Computed values

Crystal; Case; Theory; Remark; Result
interstitial O in amorphous InGaZnO4 of low density (5.53 g/cm³); at a site where it rests at charge 0 as a peroxide ion, with O bonded to Ga at 1.94 Å, In at 2.19 Å, and O bonded to Ga at 2.02 Å, In at 2.14 Å, Fermi level at the conduction band minimum, against ½O2; DD-PBE0; "a learned potential made the glass; not checked against measurements, and a related check on crystals missed; one site in one model"; "formation energy (charge 0) 0.92 eV; formation energy (charge -2) -2.30 eV"
N on Si's site near the interface of pseudomorphic Si0.75Ge0.25 on Si(001); 7.9 Å into the Si0.75Ge0.25 from interface 1, at a site bonded to 1 Ge + 3 Si, Fermi level at the VBM of Si0.75Ge0.25, against N2 molecules and Si; HISS; "one site in one model; not checked against measurements"; "formation energy (charge +1) 1.61 eV; formation energy (charge 0) 1.80 eV; formation energy (charge -1) 2.64 eV"
oxygen vacancy near the a-HfO₂/a-In₂O₃ interface; site with 3 Hf and 1 In neighbors in amorphous HfO₂, 1.0 Å away from interface 1, electron chemical potential at the a-In₂O₃ VBM, with respect to O₂ molecules; DFT-HSE06; "one site in one model; not converged with the cell's size; a lower structure may be missing; not checked against measurements"; formation energy (charge +2) -1.11 eV
SiH3 adsorbed on Ru/Si-terminated CsCl-type RuSi(110) precovered with 16.5 Ru per nm²; slab cell with a surface area of 0.97 nm²; optB88-vdW//rev-vdW-DF2; "the same calculation in rev-vdW-DF2 missed its lab check on clean surfaces; the program warned about an electronic state"; "formation energy (against SiH4(g) and H2(g)) -2.07 eV; change in adsorption energy from the clean surface (positive if weaker) -0.86 eV"